Calculated properties

We ran PBEsol ΔSCF on r2SCAN+rVV10 geometries on a surface O atom (bonded to H and Si, and to Sn of the adsorbate; 3.3 Å below the adsorbate-free surface's top heavy atom) beside intact adsorbed SnCl4 on α-cristobalite SiO2(101) with 2.4 OSiMe3 and 2.4 OH per nm² (coverage 0.61 per nm²) (remark: its lab check passed, but had no case like this; one of several forms of this termination) and found that its O 1s BE (vs. E_vac of the adsorbate-free surface, one-point calibration to experiment) is 538.31 eV and its binding energy offset of the oxygen 1s photoemission peak from the substrate's own peak is 1.08 eV.
We ran HSE06 ΔSCF on r2SCAN+rVV10 geometries on a surface O atom (bonded to 3 Hf; 3.2 Å below the adsorbate-free surface's top heavy atom; one of 2 alike) beside intact adsorbed Sn(NMe2)4 on fluorinated m-HfO2(-111) at a coverage of 18.3 F atoms nm⁻² (surface coverage 0.76 nm⁻²) (remark: its lab check passed, but had no case like this; the surface is metastable, as it has a lower form; a bond of the surface opens) and found that its O 1s BE (vs. E_vac of the adsorbate-free surface, one-point calibration to experiment) is 537.68 eV and its binding energy offset of the oxygen 1s photoemission peak from the substrate's own peak is -0.26 eV.
We ran r2SCAN ΔSCF on r2SCAN+rVV10 geometries on a surface O atom (bonded to H and 2 Zn; accepting an H bond from O; 0.2 Å above the adsorbate-free surface's top heavy atom) beside intact adsorbed SiHCl3 on hydroxylated wurtzite ZnO(0001), with 5.6 bridging OH per nm² (coverage 0.92 per nm²) (remark: its lab check passed, but had no case like this; the slab has an unscreened polarization field; the slab's own field lowers the top's lines by roughly 0.2 eV against the substrate's; at best metastable, as a reacted form is lower; a bond of the surface opens) and found that its O 1s BE (vs. E_vac of the adsorbate-free surface, one-point calibration to experiment) is 534.76 eV, its binding energy offset of the oxygen 1s photoemission peak from the substrate's own peak is 1.48 eV and its initial-state contribution to the O 1s core-level shift relative to the substrate peak is 0.40 eV.